La5Sb2NSe (space group P4/mmm) | r2SCAN+rVV10 | volume-normalised absorption cross-section of a small spherical particle in water over 400–700 nm 15 μm²/μm³ | volume-normalised absorption cross-section of a small spherical particle in water over 700–1350 nm 16 μm²/μm³
Zn3Ru2La2 (space group C2/m) | r2SCAN meta-GGA | volume-normalised absorption cross-section of a small spherical particle in water over 400–700 nm 15 μm²/μm³ | volume-normalised absorption cross-section of a small spherical particle in water over 700–1350 nm 5.3 μm²/μm³
CuRhSr3 (space group P2_1/m) | r2SCAN meta-GGA | volume-normalised absorption cross-section of a small spherical particle in water over 400–700 nm 26 μm²/μm³ | volume-normalised absorption cross-section of a small spherical particle in water over 700–1350 nm 8.2 μm²/μm³
Pt4Ir2Rh3 (space group C2/m) | r2SCAN meta-GGA | volume-normalised absorption cross-section of a small spherical particle in water over 400–700 nm 7.6 μm²/μm³ | volume-normalised absorption cross-section of a small spherical particle in water over 700–1350 nm 1.6 μm²/μm³
Al16Pt9Ba2 (space group Immm) | r2SCAN meta-GGA | volume-normalised absorption cross-section of a small spherical particle in water over 400–700 nm 22 μm²/μm³ | volume-normalised absorption cross-section of a small spherical particle in water over 700–1350 nm 5.0 μm²/μm³
Pd5Ca4Ba (space group P4/mmm) | r2SCAN meta-GGA | volume-normalised absorption cross-section of a small spherical particle in water over 400–700 nm 33 μm²/μm³ | volume-normalised absorption cross-section of a small spherical particle in water over 700–1350 nm 4.4 μm²/μm³
Mg7Ba3Ge4 (space group C2/m) | r2SCAN meta-GGA | volume-normalised absorption cross-section of a small spherical particle in water over 400–700 nm 14 μm²/μm³ | volume-normalised absorption cross-section of a small spherical particle in water over 700–1350 nm 4.8 μm²/μm³
Heusler InCu2Er | r2SCAN meta-GGA | volume-normalised absorption cross-section of a small spherical particle in water over 400–700 nm 17 μm²/μm³ | volume-normalised absorption cross-section of a small spherical particle in water over 700–1350 nm 6.5 μm²/μm³